{"compound": "C", "space_group": "Fd-3m, #227", "system": "Ca_C defect, +2 charge state with 2 unpaired e⁻", "method": "DFT-HSE06", "remark": "rough, as its spin state depends on the k-points", "on-site force constant of Ca along the softest direction [eV/Å²]": 20.2, "intermediate principal value of the onsite force-constant tensor Φii of the calcium atom [eV/Å²]": 20.4, "on-site IFC of Ca (stiffest axis) [eV/Å²]": 24.4}